We ran r2SCAN on TiTa6C3S6 (C2/m) and found that its average Ti Bader charge is 1.59 e, its average Ta Bader charge is 1.85 e, its average C Bader charge is -2.05 e and its average S Bader charge is -1.09 e.
When Y3HfNi8 (R3m) is calculated with r2SCAN, the plasma frequency is 2.71 eV, the Fermi-surface rms average of vF is 2.69 ×10⁵ m/s, the ρ0 × λ is 19.2 ×10⁻¹⁶ Ω m², the minimum plasma energy ħω_p is 2.48 eV, the maximum Drude plasma frequency is 2.82 eV and the product of bulk resistivity and mean free path (ρ0λ) along the optimal axis is 17.9 ×10⁻¹⁶ Ω m².